| crystal | functional | remark | energy relative to an adatom on the pristine sheet (at the transition state for passing through) [eV] |
|---|---|---|---|
| one Br atom interacting with a free-standing 1H-WS₂ monolayer containing one V_S on its top face | HSE06-D3(BJ) on r2SCAN+rVV10 geometries | r2SCAN+rVV10 missed the one such barrier measured; bonds of the sheet break open; partly strain, at r2SCAN+rVV10's lattice constant | 6.69 |
| single Ti atom on free-standing ML 1T-ZrS₂ with a top-bottom S vacancy pair at the shortest possible separation | HSE06+rVV10 on r2SCAN+rVV10 geometries | the same calculation in r2SCAN+rVV10 missed its lab check; includes a lasting relaxation of the sheet; the empty opening is metastable | 0.97 |
| one Br atom on suspended graphene with a hexagonal hexavacancy whose 6 edge carbons are substituted with O | RPBE-D3(0) on r2SCAN+rVV10 geometries | r2SCAN+rVV10 missed the one such barrier measured; partly strain, at r2SCAN+rVV10's lattice constant | 1.47 |
| atomic sulfur (one atom) on free-standing single-layer graphene with one V_C defect | r2SCAN+rVV10 | r2SCAN+rVV10 missed the one such barrier measured | -4.18 |